When CdSnBr4 (space group No. 12) is calculated with DFT-LDA, the E_f is -1.1 eV per atom. When Li2AuSb (space group F-43m) is calculated with r2SCAN meta-GGA, the E_f is -0.6 eV per atom. We ran PET-OMat-S (machine-learned potential) on Li4AgInPb2 (space group No. 166) and found that its E_f is -0.3 eV per atom. When ZrVH3 (space group No. 63) is calculated with MACE-MPA-0 (machine-learned potential) (remark: doubtful: it relaxed to a cell whose proportions differ from the given one's by over 8%), the E_f is -0.3 eV per atom.